First-principles data

At the r2SCAN+rVV10 level, a C atom (in C7H13N2Zr; bonded to H, 2 C and Zr; one of 5 alike) of the adsorbed product of the step O-Zr(C5H5)(NMe2)2* + NH3 → O-Zr(C5H5)(NH2)(NMe2)* + HNMe2 (earlier: ZrCp(NMe2)3 binds at O-H and loses NMe2 as HNMe2) on hydroxylated α-cristobalite SiO₂(101) (single silanols, 4.9 OH/nm²) (θ = 0.61 nm⁻²) (remark: the product may have lower forms) shows a bond length C-H of 1.08 Å, a bond length C-C of 1.42 Å, a bond length C-Zr of 2.50 Å and a height above the adsorbate-free surface's top heavy atom of 3.0 Å.